Simulation summary

Formula  Symmetry  Case  Theory  Remark  Result
oxidative attack of aqueous HO2⁻ on the Ge–H bond of GeF3-H  -  with 3 extra water molecules treated explicitly, 1 mol L⁻¹ etchant, oxidation via a multistep mechanism  ωB97M-V/SMD//B3LYP-D4  this method missed its lab check; no saddle was found, so a constrained structure stands in for it; in ωB97M-V/SMD it lies below a neighboring minimum, so is no barrier from that side  Gibbs free energy change at 25 °C from the separated reactants to transition state 1 (Ge-O bond-forming step) 28.1 kJ/mol
co-substituted B_Al–O_N pair at the 180° (11-20) DW in wurtzite-phase AlN  -  armchair IDB, q = +1, defect sites (0.333, 0.667, 0) and (-0.333, 0.333, 0) in the nonpolar reference cell, 1 complex per 107 Å² of boundary, IDB constrained to migrate as a flat plane  LDA on r2SCAN+rVV10 geometries  not checked against measurements  E_b of the pristine domain wall (same wall area) 1.946 eV
Br-substituted m-HfO2(-111), initially bare, with 3.1 O per nm² removed and 2 Br added for each  -  removal of one surface atom as HfBr4(g), surface unit cell of 1.31 nm²  HSE06//r2SCAN+rVV10  not checked against measurements; an upper bound  ΔE_removal at the most favorable site found, with any ligands drawn from the surface 4.22 eV
amorphous Si2N2O  -  one N2 molecule  r2SCAN+rVV10  not checked against measurements; a learned potential made the glass; for the intact gas, which may also react with the glass  median permeation barrier over 5 cells (highest point on the lowest-barrier path through the glass, relative to the free gas) 4.39 eV; permeation barrier including zero-point energy, from the gas phase to the top of the easiest path through the glass (median over 5 cells) 4.46 eV; median E_a for diffusion (highest transition state on the easiest route through the glass vs. the most stable site, n = 5 cells) 3.81 eV; ZPVE-corrected diffusion energy barrier (top of the easiest percolation path through the glass, lowest-energy site taken as zero, median over 5 cells) 3.83 eV
borophosphosilicate glass with three B and two P to 14 Si (modelled as Si28B6P4O75)  -  one N2 molecule, at one cell's lowest site, centred 2.88 Å from the nearest atom of the undisturbed glass, closest contact N to O 2.84 Å  r2SCAN+rVV10  not checked against measurements; the glass is a bond-switching model  solution energy E_sol (gas-phase reference, negative = bound) -0.25 eV; ZPE correction to the solution energy 0.03 eV
AlN (wurtzite), B content 8.33% of cation sites  -  (0001) thin film under +2% biaxial strain, one quasirandom Al44B4N48 supercell, monodomain state  GGA-PBEsol  not checked against measurements  e33 2.00 C/m²; e31 -0.50 C/m²; e15 -0.13 C/m²; e31,f -1.21 C/m²
amorphous InGaZnO_x (In/Ga/Zn molar ratio 2/1/2)  -  O atom (neighbours Ga at 1.88 Å (which has 4 O), Zn at 2.07 Å (4 O), In at 2.25 Å (6 O), In at 2.37 Å (5 O); 2.31 Å from the defect) at an O vacancy (charge +2; the missing O was bonded to 2 In and 1 Zn; nearest metals In at 2.1 Å, In at 2.4 Å, Zn at 2.7 Å, Ga at 3.1 Å and Zn at 3.4 Å)  LAK on r2SCAN geometries  such values missed their lab check; a learned potential made the glass  C_Q(¹⁷O) 2.98 MHz; quadrupolar asymmetry parameter η_Q 0.31
tetragonal (P4mm) KNbO3(001) sandwiched between short-circuited Rh(001) electrodes  -  17 cation planes thick, ending in NbO2, fcc Rh strained to fit the film, abrupt single-domain model  r2SCAN+rVV10  this method missed its lab check; sensitive to the k-mesh; carriers spilled into the film in r2SCAN+rVV10, so barriers and fields reflect a pinned band edge, not the interface; includes any change in the interface's bonding  Φ_n(P away from electrode) − Φ_n(P toward electrode) 0.66 eV; change in electron barrier height on polarisation reversal (away from the electrode minus towards it, rescaled to a thick film) 0.90 eV; effective screening length λ_eff 0.106 Å
aqueous cleavage of the Si-O bond of SiF3-OAs(OH)2 (a cluster model of arsenic-doped oxide) by HF with H3O⁺  -  associative route in 1 M pre-associated etchant with 3 extra explicit solvent waters  ωB97M-V/SMD//B3LYP-D4  this method missed its lab check  electronic energy ΔE of the prereaction complex referenced to the free reactants -43.9 kJ/mol; ΔE_elec of TS1 (Si–F formation, H transfer) vs. separated reactants -38.6 kJ/mol; electronic energy of formation of the first intermediate (adduct) from the isolated reactants -77.3 kJ/mol; electronic energy of the transition state involving 2 hydrogen transfers (TS2) referenced to the infinitely separated reactants -46.9 kJ/mol; relative electronic energy of the second intermediate (adduct, separated reactants set to zero) -62.8 kJ/mol; electronic energy of TS3 (Si–O bond formation) relative to separated reactants -56.0 kJ/mol
thiophene adsorbed on bare Co(0001)  -  molecular adsorption, coverage 1.19 nm⁻²  rev-vdW-DF2  at best metastable, as a reacted form is lower in r2SCAN+rVV10  shortest bond from adsorbate S to surface Co 2.23 Å
amorphous InGaZnO_x (In/Ga/Zn molar ratio 4/2/3)  -  O atom (bonded to 1 Ga and 2 Zn; 3.38 Å from the defect) at interstitial H (charge +1; as a hydroxyl; nearest metals Zn at 2.4 Å, In at 2.4 Å, In at 2.7 Å, In at 2.8 Å and In at 3.0 Å)  r²SCAN  not checked against measurements; a learned potential made the glass; without the cell's charged background, about 0.2 eV higher per unit of positive charge; with the core hole its sign may differ  O 1s binding energy shift without final-state effects, relative to the O average in the defect-free film -0.13 eV; O 1s BE shift (initial state only, same atom, defective minus pristine) 0.03 eV
gallium oxide  No. 12  prototype: β-Ga2O3, cell: b < c < a, beta = 104°, compression ∥ [010], other σ_ij = 0  r²SCAN  -  lowest elastic wave modulus when strained 8% in compression 17.7 GPa; lowest elastic wave modulus when strained 10% in compression 6.5 GPa
unpassivated Cu2O(111) surface  -  ligand transfer O* + Hacac → O-H* + acac*, which hands acac to a top Cu atom (originally bonded to 1 O), surface unit cell of 1.24 nm²  HSE06-D3(BJ)//r2SCAN+rVV10  not checked against measurements  energy barrier from the adsorbed state -0.02 eV; transition state energy with respect to the separated reactants -1.59 eV; reverse barrier 0.03 eV
tetragonal P42/nmc HfO2 with Pb substituting 3.12% of the cation sites and charge-compensating vacancies on 1.56% of the O sites  -  zero pressure, one Hf31PbO63 SQS  r2SCAN+rVV10  this method missed its lab check; the tetragonal cell is distorted, and is tetragonal only on average  orientationally averaged static dielectric constant, clamped cell 28.0; smallest principal component of the clamped static dielectric tensor 22.6; median principal value of the static relative permittivity tensor, constant strain 30.3; highest principal static k value at fixed strain 31.2
indium phosphide  -  H on the P site, uncharged, H shifted off its lattice site, akin to an interstitial next to a vacancy, 1E20 defects per cm³  HSE06 (partly with r2SCAN force constants) + T-matrix and Boltzmann transport  the same calculation in r2SCAN missed its lab check  average phonon-defect relaxation rate 1/τ at 0.5 THz, force-constant change only 0.15 ns⁻¹; average phonon-defect relaxation rate 1/τ at 1 THz, force-constant change only 4.8 ns⁻¹; average phonon-defect relaxation rate 1/τ at 1.5 THz, force-constant change only 93 ns⁻¹; average phonon-defect relaxation rate 1/τ at 2 THz, force-constant change only 62 ns⁻¹; average phonon-defect relaxation rate 1/τ at 3 THz, force-constant change only 82 ns⁻¹
methylated amorphous SiO2 (a model of SiOCH), with 2.8 Si-CH3 and 1.4 OH per nm²  -  reaction O-H* + AlHMe2 → O-AlHMe* + CH4 (AlHMe2 = hydridodimethylaluminium), 1.45 nm² cell  optB88-vdW//r2SCAN+rVV10  not checked against measurements; one patch of a glass that a learned potential made; the slab may have a lower form  energy change of reaction from isolated reactants to adsorbed products -2.37 eV; reaction energy between isolated reactants and isolated products -2.15 eV; byproduct desorption energy, E_des 0.22 eV
aqueous cleavage of the Si-O bond of Si(OH)2-O in the ring Si(OH)2O(Si(OH)2O) (a cluster model of strained SiO2) by HF  -  extra explicit waters: 3, etchant: 1 M, mechanism: associative  PBE0-D3(BJ)/SMD//B3LYP-D4  this method missed its lab check; the change with temperature is unreliable  log10 of the per-bond transition state theory rate in s⁻¹ at 80 °C in 1 M etchant 7.6
O vacancy with 2 added H atoms near the amorphous Al2O3/amorphous SiO2 interface  -  2.1 Å from interface 1 on the amorphous Al2O3 side  HSE  one site in one model; an unsure charge correction; a lower structure may be missing; not checked against measurements  total detachment energy of 2 H to free atoms at unchanged charge state +2 4.22 eV; energy released on binding 2 free H atoms, for E_F at mid-gap of amorphous Al2O3 4.22 eV
indium zinc oxide (amorphous, 1 In per 1 Zn)  -  In atom (bonded to 6 O at 2.14 to 2.32 Å), undefected host, quenched structure no. 3  r2SCAN with semicore states  such values missed their lab check, which had only other elements; a learned potential made the glass  ¹¹⁵In quadrupolar coupling constant C_Q -125 MHz
third transition state in the aqueous cleavage of the Si-O bond of Si(OH)3-OSiH3 (a cluster model of SiO2) by HF with acetic acid  -  3 further explicit waters, etchant at 1 mol/L, its parts already together, associative path; at this point: 2 H transfers  B3LYP-D4/C-PCM  -  internuclear distance of the scissile Si–O bond to the leaving group 1.825 Å; imag. freq. (abs. value) 583 cm-1
CH3OH* → CH3* + OH* on Al/Sc-terminated Al3Sc(111)  -  -  r2SCAN+rVV10//rev-vdW-DF2  the same calculation in rev-vdW-DF2 missed its lab check  transition-state energy relative to the adsorbed reactant 1.13 eV; transition-state energy relative to the gas-phase reactant 0.15 eV
gaseous YCl3(OMe2)  -  name: trichloro(dimethyl ether)yttrium  PBE0-D3(BJ)//ωB97X-D3(BJ)  not checked against measurements  vertical ionisation energy (VIE) 10.31 eV; adiabatic ionization energy 9.62 eV; AEA 0.50 eV; negative-ion vertical detachment energy 1.28 eV
Hf(NEt2)4 adsorbed on Ru(0001), with a quarter layer of O in hcp hollows (2×2)  -  molecular adsorption, coverage 0.57 nm⁻²  r2SCAN+rVV10  -  shortest bond from adsorbate Hf to surface O 2.28 Å; shortest bond from adsorbate H to surface Ru 1.86 Å; largest C-H bond length change upon adsorption 0.103 Å; largest Hf-N bond length change upon adsorption 0.077 Å; largest C-N bond length change upon adsorption -0.057 Å
rhenium-doped 2H-MoSe2 (P63/mmc) at a doping level of 5.0×10²⁰ atoms/cm³ (3.12% Mo-site substitution)  -  ordered uncharged dopants in a bulk layered crystal, r2SCAN+rVV10-optimized lattice of the undoped material, spin-orbit effects ignored  r2SCAN on r2SCAN+rVV10 geometries  not checked against measurements; one dopant per cell can't show mixed charge states  number of conduction electrons per impurity atom 1